Calculated properties

amorphous Ga-Zn oxide (Ga:Zn = 1:2), O atom (bonded to 1 Ga and 2 Zn; to 1 Ga and 3 Zn without the defect; 2.76 Å from the defect) at an O vacancy with one H 2.8 Å away (charge -1; as H on metal; the missing O was bonded to 3 Ga; the metals nearest to the vacant site are Ga at 1.5 Å, Ga at 1.6 Å, Ga at 2.5 Å, Zn at 3.3 Å and Zn at 3.7 Å)
functional: LAK on r²SCAN geometries
remark: such values missed their lab check; a learned potential made the glass; metals trap two of the electrons, and in HSE06 such forms are almost never as stable as charge +1
quadrupole coupling C_Q of ¹⁷O: 4.96 MHz

amorphous ternary oxide containing indium and gallium in a mole ratio of 1 to 2, O atom (bonded to 1 In and 2 Ga; to 2 In and 2 Ga without the defect; 3.79 Å from the defect) at an O vacancy holding one H (charge -1; as H on metal; the missing O was bonded to 3 Ga; nearest metals Ga at 2.0 Å, Ga at 2.0 Å, Ga at 2.6 Å, In at 3.2 Å and Ga at 3.3 Å)
functional: HSE06 on r²SCAN geometries
remark: such values missed their lab check; a learned potential made the glass; metals trap two of the electrons, and in HSE06 such forms are almost never as stable as charge +1
quadrupole coupling C_Q of ¹⁷O: 5.05 MHz

amorphous ternary oxide containing gallium and zinc in a mole ratio of 2 to 1, O atom (bonded to 3 Ga; 2.96 Å from the defect) at interstitial H (charge +1; as a hydroxyl; nearest metals Zn at 2.4 Å, Ga at 2.4 Å, Ga at 2.6 Å, Zn at 2.6 Å and Ga at 2.8 Å)
functional: r2SCAN
remark: such values missed their lab check; a learned potential made the glass; includes a lasting rearrangement of the glass; the sign means little, as η is near 1
quadrupole coupling C_Q of ¹⁷O: 5.45 MHz
field-gradient asymmetry η: 0.94

amorphous In-Ga-Zn-O (In:Ga:Zn = 1:3:6), O atom (bonded to 1 In and 3 Zn; 3.96 Å from the defect) at interstitial H (charge -1; as a hydroxyl; nearest metals Zn at 2.4 Å, In at 2.6 Å, Ga at 2.6 Å, Ga at 2.6 Å and Zn at 2.7 Å)
functional: r2SCAN
remark: such values missed their lab check; a learned potential made the glass; metals trap two of the electrons, and in HSE06 such forms are almost never as stable as charge +1
quadrupole coupling C_Q of ¹⁷O: 2.86 MHz
field-gradient asymmetry η: 0.34

amorphous ternary oxide containing indium and zinc in a mole ratio of 1 to 5, O atom (bonded to 4 Zn; 2.65 Å from the defect) at an O vacancy with one H 3.5 Å away (charge -1; as H on metal; the missing O was bonded to 1 In and 3 Zn; the metals nearest to the vacant site are In at 1.6 Å, Zn at 1.9 Å, Zn at 2.6 Å, Zn at 2.6 Å and Zn at 3.0 Å)
functional: HSE06 on r²SCAN geometries
remark: such values missed their lab check; a learned potential made the glass; metals trap two of the electrons, and in HSE06 such forms are almost never as stable as charge +1; includes a lasting rearrangement of the glass
quadrupole coupling C_Q of ¹⁷O: 2.68 MHz

amorphous In-Ga-Zn oxide (In:Ga:Zn = 2:3:1), O atom (bonded to 2 In and 1 Zn at 1.89 to 2.20 Å), defect-free, quenched sample 3
functional: LAK on r²SCAN geometries
remark: such values missed their lab check; a learned potential made the glass
quadrupole coupling C_Q of ¹⁷O: 6.40 MHz

amorphous In-Ga-Zn-O (In:Ga:Zn = 1:2:1), O atom (bonded to 2 Ga and 1 Zn; 3.24 Å from the defect) at interstitial H (charge -1; as H on metal; nearest metals Zn at 1.6 Å, Ga at 1.9 Å, Ga at 3.0 Å, Ga at 3.1 Å and Ga at 3.2 Å)
functional: HSE06 on r²SCAN geometries
remark: such values missed their lab check; a learned potential made the glass; usually not the lowest form at this charge
quadrupole coupling C_Q of ¹⁷O: 5.32 MHz

amorphous Ga-Zn oxide (Ga:Zn = 5:1), O atom (bonded to 3 Ga; 3.04 Å from the defect) at interstitial H (charge -1; as a hydroxyl; nearest metals Ga at 2.3 Å, Ga at 2.6 Å, Ga at 2.7 Å, Zn at 3.0 Å and Ga at 3.2 Å)
functional: LAK on r²SCAN geometries
remark: such values missed their lab check; a learned potential made the glass; metals trap two of the electrons; includes a lasting rearrangement of the glass; the sign means little, as η is near 1
quadrupole coupling C_Q of ¹⁷O: -3.84 MHz

amorphous In-Ga-Zn oxide (In:Ga:Zn = 3:2:1), O atom (bonded to 1 In and 2 Ga; 2.29 Å from the defect) at interstitial H (charge -1; as H on metal; nearest metals In at 1.8 Å, Ga at 1.9 Å, Ga at 2.3 Å, In at 2.6 Å and Ga at 3.7 Å)
functional: LAK on r²SCAN geometries
remark: such values missed their lab check; a learned potential made the glass; usually not the lowest form at this charge; includes a lasting rearrangement of the glass
quadrupole coupling C_Q of ¹⁷O: 3.96 MHz

amorphous In-Ga oxide (In:Ga = 1:5), O atom (bonded to 2 In and 1 Ga; 3.05 Å from the defect) at an O vacancy holding one H (charge -1; as H on metal; the missing O was bonded to 1 In and 2 Ga; nearest metals Ga at 1.7 Å, In at 1.8 Å, Ga at 2.2 Å, Ga at 3.2 Å and Ga at 3.3 Å)
functional: HSE06 on r²SCAN geometries
remark: such values missed their lab check; a learned potential made the glass; metals trap two of the electrons, and in HSE06 such forms are almost never as stable as charge +1
quadrupole coupling C_Q of ¹⁷O: 4.92 MHz

amorphous In-Ga-Zn-O (In:Ga:Zn = 1:4:1), O atom (bonded to 1 In, 2 Ga and 1 Zn; 2.43 Å from the defect) at an O vacancy holding two H (charge 0; as two H on metals; the missing O was bonded to 1 In, 1 Ga and 1 Zn; nearest metals Ga at 1.7 Å, Zn at 2.1 Å, In at 2.3 Å, Ga at 3.3 Å and Ga at 3.7 Å)
functional: r2SCAN
remark: such values missed their lab check; a learned potential made the glass
quadrupole coupling C_Q of ¹⁷O: 3.70 MHz
field-gradient asymmetry η: 0.65

amorphous ternary oxide containing indium and zinc in a mole ratio of 2 to 1, O atom (bonded to 2 In and 1 Zn; to 2 In and 2 Zn without the defect; 3.46 Å from the defect) at interstitial H (charge +1; as a hydroxyl; nearest metals Zn at 2.4 Å, In at 2.6 Å, In at 2.8 Å, In at 2.8 Å and In at 3.4 Å)
functional: HSE06 on r²SCAN geometries
remark: such values missed their lab check; a learned potential made the glass; includes a lasting rearrangement of the glass
quadrupole coupling C_Q of ¹⁷O: 5.10 MHz

amorphous In-Ga-Zn-O (In:Ga:Zn = 3:1:1), O atom (bonded to 3 In and 1 Zn; 2.71 Å from the defect) at an O vacancy (charge +2; the missing O was bonded to 3 In and 1 Zn; nearest metals In at 2.2 Å, In at 2.4 Å, Zn at 2.7 Å, In at 2.7 Å and Zn at 2.9 Å)
functional: r2SCAN
remark: such values missed their lab check; a learned potential made the glass
quadrupole coupling C_Q of ¹⁷O: 3.35 MHz
field-gradient asymmetry η: 0.86

amorphous ternary oxide containing gallium and zinc in a mole ratio of 1 to 5, O atom (bonded to 4 Zn at 1.94 to 2.09 Å), melt-quench model no. 6, without defects
functional: r²SCAN with semicore states
remark: such values missed their lab check; a learned potential made the glass
quadrupole coupling C_Q of ¹⁷O: 1.81 MHz

amorphous ternary oxide containing indium and zinc in a mole ratio of 1 to 2, O atom (bonded to 1 In and 3 Zn; 3.21 Å from the defect) at an O vacancy with one H 2.9 Å away (charge -1; as H on metal; the missing O was bonded to 1 In and 3 Zn; the metals nearest to the vacant site are Zn at 1.5 Å, Zn at 1.6 Å, Zn at 1.9 Å, In at 2.7 Å and In at 2.9 Å)
functional: LAK on r²SCAN geometries
remark: such values missed their lab check; a learned potential made the glass; metals trap two of the electrons, and in HSE06 such forms are almost never as stable as charge +1
quadrupole coupling C_Q of ¹⁷O: 2.42 MHz

amorphous ternary oxide containing indium and gallium in a mole ratio of 2 to 1, O atom (bonded to 3 In and 1 Ga; 3.07 Å from the defect) at an O vacancy (charge 0; the missing O was bonded to 2 In and 1 Ga; nearest metals Ga at 1.6 Å, In at 1.9 Å, In at 2.6 Å, Ga at 3.1 Å and In at 3.6 Å)
functional: r2SCAN
remark: such values missed their lab check; a learned potential made the glass
quadrupole coupling C_Q of ¹⁷O: 4.37 MHz
field-gradient asymmetry η: 0.77

amorphous In-Ga-Zn-O (In:Ga:Zn = 2:1:3), O atom (bonded to 1 In, 1 Ga and 1 Zn at 1.83 to 2.08 Å), melt-quench model no. 3, without defects
functional: r²SCAN with semicore states
remark: such values missed their lab check; a learned potential made the glass
quadrupole coupling C_Q of ¹⁷O: 3.37 MHz

In<sub>2</sub>O<sub>3</sub> in the amorphous phase, O atom (bonded to 3 In; 3.70 Å from the defect) at interstitial H (charge -1; as H on metal; nearest metals In at 1.9 Å, In at 2.7 Å, In at 2.9 Å, In at 3.1 Å and In at 3.2 Å)
functional: LAK on r²SCAN geometries
remark: such values missed their lab check; a learned potential made the glass; usually not the lowest form at this charge; the sign means little, as η is near 1
quadrupole coupling C_Q of ¹⁷O: 1.81 MHz

amorphous Ga2O3, O atom (bonded to 4 Ga; 3.58 Å from the defect) at an O vacancy (charge +2; the missing O was bonded to 3 Ga; nearest metals Ga at 1.7 Å, Ga at 2.0 Å, Ga at 2.8 Å, Ga at 3.3 Å and Ga at 3.3 Å)
functional: HSE06 on r²SCAN geometries
remark: such values missed their lab check; a learned potential made the glass; includes a lasting rearrangement of the glass
quadrupole coupling C_Q of ¹⁷O: 2.07 MHz

amorphous ternary oxide containing gallium and zinc in a mole ratio of 1 to 1, O atom (bonded to 4 Zn at 1.94 to 2.06 Å), melt-quench model no. 8, without defects
functional: r²SCAN with semicore states
remark: such values missed their lab check; a learned potential made the glass
quadrupole coupling C_Q of ¹⁷O: 2.14 MHz

a-InGaZnO<sub>4</sub> (cooling rate 270 K/ps), O atom (bonded to 2 In and 1 Ga; to 2 In, 1 Ga and 1 Zn without the defect; 3.87 Å from the defect) at interstitial H (charge +1; as a hydroxyl; nearest metals Zn at 2.6 Å, In at 2.6 Å, In at 2.7 Å, Zn at 2.9 Å and Ga at 3.2 Å)
functional: LAK on r²SCAN geometries
remark: such values missed their lab check; a learned potential made the glass; includes a lasting rearrangement of the glass
quadrupole coupling C_Q of ¹⁷O: 3.89 MHz

amorphous ternary oxide containing indium and zinc in a mole ratio of 1 to 3, O atom (bonded to 1 In and 2 Zn; 2.94 Å from the defect) at an O vacancy with one H 3.9 Å away (charge -1; as H on metal; the missing O was bonded to 1 In and 3 Zn; the metals nearest to the vacant site are Zn at 1.5 Å, Zn at 1.7 Å, Zn at 1.8 Å, Zn at 2.6 Å and Zn at 2.9 Å)
functional: r2SCAN
remark: such values missed their lab check; a learned potential made the glass; metals trap two of the electrons, and in HSE06 such forms are almost never as stable as charge +1
quadrupole coupling C_Q of ¹⁷O: 5.16 MHz
field-gradient asymmetry η: 0.66

amorphous ternary oxide containing indium and zinc in a mole ratio of 1 to 1, O atom (bonded to 2 In and 2 Zn; 2.64 Å from the defect) at an O vacancy (charge +2; the missing O was bonded to 1 In and 3 Zn; nearest metals In at 1.9 Å, Zn at 2.2 Å, Zn at 2.6 Å, Zn at 3.0 Å and Zn at 3.3 Å)
functional: HSE06 on r²SCAN geometries
remark: such values missed their lab check; a learned potential made the glass; includes a lasting rearrangement of the glass; the sign means little, as η is near 1
quadrupole coupling C_Q of ¹⁷O: -2.10 MHz

amorphous ternary oxide containing indium and zinc in a mole ratio of 5 to 1, O atom (bonded to 4 In; 3.53 Å from the defect) at interstitial H (charge +1; as a hydroxyl; nearest metals Zn at 2.4 Å, In at 2.7 Å, In at 2.8 Å, In at 3.0 Å and In at 3.5 Å)
functional: r2SCAN
remark: such values missed their lab check; a learned potential made the glass
quadrupole coupling C_Q of ¹⁷O: 3.37 MHz
field-gradient asymmetry η: 0.41

amorphous In-Ga-Zn-O (In:Ga:Zn = 3:1:2), O atom (bonded to 3 In and 1 Ga; 3.79 Å from the defect) at two interstitial H from a split H2 (charge 0; as one H on metal and a hydroxyl; the metals nearest to either H are Zn at 1.6 Å, Zn at 1.9 Å, Ga at 2.3 Å, Zn at 2.5 Å and In at 2.7 Å)
functional: HSE06 on r²SCAN geometries
remark: such values missed their lab check; a learned potential made the glass; includes a lasting rearrangement of the glass; the sign means little, as η is near 1
quadrupole coupling C_Q of ¹⁷O: -3.16 MHz

amorphous In-Ga-Zn-O (In:Ga:Zn = 10:1:1), O atom (bonded to 3 In and 1 Zn at 2.03 to 2.37 Å), melt-quench model no. 5, without defects
functional: LAK on r²SCAN geometries
remark: such values missed their lab check; a learned potential made the glass
quadrupole coupling C_Q of ¹⁷O: 2.26 MHz